LDA predicts that tetragonal B₂SbP (space group No. 115) has a cell volume per atom of 14.2 Å3/atom.